compound  symmetry  case  theory  result
CdMg2HgS3Se  Amm2  -  PET-OMat-S+D3(BJ) (machine-learned potential)  volume per atom 25 Å3/atom
Nb3Te4  P6_3/m  substitutional sodium impurity at the niobium site (Na_Nb), 1 in 18  GGA-PBEsol  ΔE_sub 0.8 eV
Rh2Mo  Pnma  (100) facet, 9.4 Å film  GGA-PBEsol  surface energy σ 3.0 J/m2
CaCdOS  Pmm2  -  GGA-PBEsol  m_e* 0.13 m_0